Compound	Space group	Theory	Static dielectric constant
InAlCaO$_4$	P2$_1$/m	PBEsol	13.3